crystal; symmetry; case; theory; density of states within about 0.2 eV of the Fermi level [states/eV per atom]
Ag2Al3; I4/mmm; on the lattice of Ru2Al3; hybrid DFT (HSE06); 0.351
BaPdSiGe2; I4mm; +3% biaxial strain in the (100) plane; WC; 0.388